| compound | space group | functional | electronic density of states near the Fermi level (within about 0.2 eV) [states/eV per atom] | average band velocity magnitude at E$_F$ [10⁵ m/s] |
|---|---|---|---|---|
| TaNbNiAl | F-43m | WC | 1.485 | 2.086 |